formula; symmetry; system; functional; remark; result
Ag₂Zn₂TeO₆; C2/m; (010) facet, 4.6 Å film; HSE06; -; surface energy 0.56 J/m²
AmO2; Fm-3m; P substituting for O, 1 in 16; MS-PBEl; -; "net spin moment of the cell 39 μB; largest spin moment on one atom 5.346 μB"
Sn₂F₃Cl; P2₁3; neutral Sn vacancy (site 1 of 2), 24-atom cell, from the pure elements; HSE06; -; formation energy 1.97 eV
CoCl₃ (cobaltic chloride); -; neutral Cl vacancy in a sheet, 32-atom cell; HISS; doubtful; ionization energy 8.39 eV